Calculated properties

Within DFT-PBEsol, an interstitial Fe atom in cubic indium(III) oxide (+3 charge state with 5 unpaired e⁻) is found to have an iron–oxygen distance for the 3 closest oxygen neighbors of 1.94 angstrom, a distance from Fe to each of its 4th through 6th closest O neighbors of 2.35 angstrom and a shortest Fe–In interatomic distance of 2.63 angstrom.
Within DFT-PBEsol, a Fe atom occupying a Hf lattice site in monoclinic hafnia (-1 charge state with 5 unpaired e⁻) is found to have a shortest Fe–O interatomic distance of 1.95 angstrom, a spring constant for stretching between iron and the closest oxygen atom of 4.5 eV/Å², a separation of iron from its 2nd nearest neighbouring oxygen atom of 1.95 angstrom, a Fe–O stretching force constant for the 2nd nearest O atom of 4.0 eV/Å², a Fe–O distance (3rd nearest O atom) of 2.08 angstrom and a spring constant for stretching between iron and the 3rd closest oxygen atom of 1.6 eV/Å².
Within DFT-PBEsol, an interstitial Fe atom in ZnInGaO4 (indium gallium zinc oxide) [R3m] (ordered model, q = +3, spin moment 5 μB) is found to have an iron–oxygen distance for the 3 closest oxygen neighbors of 1.96 angstrom, a force constant k of the Fe–O stretch (3 nearest O atoms) of 5.6 eV/Å², a Fe–O distance (4th nearest O atom) of 2.24 angstrom, a spring constant along the line from iron to the 4th closest oxygen atom of -0.8 eV/Å², a Fe–O distance (5th nearest O atom) of 2.35 angstrom and a spring constant along the line from iron to the 5th closest oxygen atom of -1.2 eV/Å².
Within DFT-PBEsol, interstitial Fe in beta-Ga2O3 [C2/m] (charge +1, 3 unpaired electrons) is found to have a shortest Fe–O interatomic distance of 1.80 angstrom, a separation of iron from its 2nd nearest neighbouring oxygen atom of 1.94 angstrom, a Fe–O distance (3rd nearest O atom) of 2.03 angstrom and a shortest Fe–Ga interatomic distance of 2.34 angstrom.
An interstitial Fe atom in MgO (magnesia) [Fm-3m] (+2 charge state with 4 unpaired e⁻) was studied in DFT-r2SCAN, where its iron–oxygen distance for the 2 closest oxygen neighbors equals 1.79 angstrom, its 3rd to 4th shortest Fe–O interatomic distance equals 2.12 angstrom and its iron–magnesium distance for the 2 closest magnesium neighbors equals 2.18 angstrom.
Interstitial Fe in α-Al2O3 [R-3c] (charge +2) was studied in DFT-r2SCAN, where its iron–oxygen distance for the 6 closest oxygen neighbors equals 1.95 angstrom, its force constant k of the Fe–O stretch (6 nearest O atoms) equals 11.1 eV/Å², its iron–aluminum distance for the 2 closest aluminum neighbors equals 2.22 angstrom and its force constant k of the Fe–Al stretch (2 nearest Al atoms) equals 10.0 eV/Å².